Compound & Symmetry & System & Method & Formation energy [eV] \\
\hline
hexagonal BiInNi2 & P-6m2 & Va(Bi)^× (site 1 of 2), 36-atom cell, μ_i = μ_i(pure element) & PET-OMAD-S (machine-learned potential) & 2.1 \\